First-principles data

Crystal	Symmetry	Case	Functional	Remark	Result
hcp indium metal	-	-	GGA-PBE	-	energy relative to the bcc structure -7.72 meV/atom
Na2H2OS	Pm	-	GGA-PBE	-	calculated band gap 3.0 eV
titanium(IV) selenide (TiSe2)	Fm-3m, cubic	at 2 GPa	LDA	-	density of states within about 0.2 eV of the Fermi level 1.106 states/eV per atom; mean Fermi velocity 2.435 10⁵ m/s; spin polarisation near the Fermi level 62.22 %; largest spin moment on one atom 0.285 μB
WMoSe4	-	sheet	GGA-PBE	doubtful: the gap is so narrow that the bands may be crossed or inverted	calculated smallest direct gap 0.089 eV
FeCoNi	Imm2	-	GGA-PBEsol	-	density of states within about 0.2 eV of the Fermi level 1.133 states/eV per atom; mean Fermi velocity 2.440 10⁵ m/s; spin polarisation near the Fermi level -68.09 %; largest spin moment on one atom 2.505 μB; Drude plasma energy (mean over directions) 5.785 eV; resistivity times mean free path, ρλ (mean over directions) 6.862 10⁻¹⁶ Ω m²
InAl2	I4/mmm, tetragonal	at 4 GPa	r2SCAN+rVV10	-	calculated band gap 0.0 eV
WCoAl	P3_112, trigonal	-	GGA-PBE	-	density of states within about 0.2 eV of the Fermi level 0.696 states/eV per atom
SrCo2	Fd-3m, cubic	-	r²SCAN	-	density of states within about 0.2 eV of the Fermi level 1.005 states/eV per atom; spin polarisation near the Fermi level -75.60 %; largest spin moment on one atom 1.735 μB